Within PBEsol, Se_{P} in Mo₃P (I4̄2m, no. 121) (25% Se) is found to have a density of states N(E) averaged over approximately EF ± 0.4 eV of 0.720 states/eV per atom.
Within revTPSS, Al substituting for B in TaMo2B2 (P4/mbm) (1 in 12) is found to have a density of states N(E) averaged over approximately EF ± 0.4 eV of 0.438 states/eV per atom.
Within LDA, Nb substituting for Hf (next to 3 C and 3 N) in Hf2ZrC2N (P3m1) (1 in 8) is found to have a density of states N(E) averaged over approximately EF ± 0.4 eV of 0.213 states/eV per atom.
Li_{Nb} (3-fold site) in AlC₃Nb₄ MAX phase (12.5% Li) was studied in HSE06, where its density of states N(E) averaged over approximately EF ± 0.4 eV equals 0.250 states/eV per atom.